{"formula": "Ag2InAsS4", "sg": "Aem2", "xc": "AM05", "remark": "doubtful: the cells may differ in a second way, such as a distortion that only some of them made, so their differences needn't come from the stated change", "theoretical band-gap energy [eV]": 1.49}
{"formula": "ordered GeS0.25Te0.75", "sg": "R3m", "xc": "DFT-PBEsol", "remark": "doubtful: the gap is so narrow that the bands may be crossed or inverted", "theoretical band-gap energy [eV]": 0.03}
{"formula": "Ba2ZnAl", "sg": "Imm2", "case": "-2.25% biaxial strain in the (100) plane, other dimensions held", "xc": "r2SCAN+SOC", "theoretical band-gap energy [eV]": 0.00}
{"formula": "paramontroseite vanadium dioxide", "case": "+2% uniaxial strain along [001], other dimensions held", "xc": "DFT-r2SCAN", "theoretical band-gap energy [eV]": 0.00, "measured": "unstrained VO2 (phase not stated): band gap 0.6 eV (approximate value)"}
{"formula": "In2AlBN4", "sg": "R3m", "xc": "DFT-HSE06", "theoretical band-gap energy [eV]": 1.74}
{"formula": "Mn4Co8ZnIn3", "sg": "Pm-3m", "case": "-0.5% biaxial strain in the (110) plane", "xc": "DFT-PBEsol", "theoretical band-gap energy [eV]": 0.00}
{"formula": "stibnite-type bismuth sulfide", "case": "+1.5% biaxial strain in the (100) plane", "xc": "CAM-B3LYP", "theoretical band-gap energy [eV]": 4.54, "measured": "unstrained Bi2S3 (Pnma): band gap 1.3 eV (direct)"}
{"formula": "C8H4N2S2", "sg": "P2_1/c", "case": "at 4 GPa", "xc": "HSE06+D3(BJ)", "theoretical band-gap energy [eV]": 3.40}
{"formula": "PF3", "sg": "Ama2", "xc": "SG4", "theoretical band-gap energy [eV]": 5.78}
{"formula": "Pb2Hg4SSe5", "sg": "P3m1", "xc": "DFT-HSE06", "theoretical band-gap energy [eV]": 0.55}
{"formula": "WNi2Si2", "sg": "I4/mmm", "case": "on the lattice of NbNi2Si2", "xc": "PBEsol+DMFT", "theoretical band-gap energy [eV]": 0.00}
{"formula": "AlB2N2P", "sg": "P3m1", "xc": "DFT-HSE06", "theoretical band-gap energy [eV]": 1.68}
{"formula": "Au2Ag2Ga", "sg": "P4/mbm", "case": "-3% uniaxial strain along [110]", "xc": "PBEsol+SOC", "theoretical band-gap energy [eV]": 0.00}
{"formula": "CsCl-type rhodium aluminide", "case": "-0.75% biaxial strain in the (001) plane", "xc": "DFT-HSE06", "theoretical band-gap energy [eV]": 0.00}
{"formula": "Ag4CuCl5", "sg": "R3m", "xc": "DFT-HSE06", "theoretical band-gap energy [eV]": 2.06}
{"formula": "C2H4FNS", "sg": "P-1", "case": "at 1 GPa", "xc": "rev-vdW-DF2", "theoretical band-gap energy [eV]": 2.54}